reaction Ni(dmap)2* → Ni(CH3N(CH3)CH2C(CH3)O)(dmap)* + H* on Ni/Si-terminated NiSi(111) precovered with 7.8 Ni per nm², 1.54 nm² cell, dmap: 1-dimethylamino-2-propoxide by harmonic transition-state theory on r2SCAN+rVV10//rev-vdW-DF2 (remark: the same calculation in rev-vdW-DF2 missed its lab check on clean surfaces' barriers; the barrier may be too high, as the path starts above the reactants' lowest state; may be too fast, as any rise to the separated fragments isn't counted) -> log₁₀ of the forward rate constant k_f (s⁻¹) at 200 °C 2.2, log₁₀ of the forward rate constant k_f (s⁻¹) at 300 °C 4.1, log₁₀ of the forward rate constant k_f (s⁻¹) at 400 °C 5.4, log10 of the reactive sticking probability at 300 °C 0.0
gaseous Ni(acac)(CH3), acac: acetylacetonate by PW6B95-D3(BJ)//ωB97X-D3(BJ) (remark: the singlet is spin-contaminated, so the true gap may be twice this) -> ΔE(triplet → singlet) 27.0 kJ mol⁻¹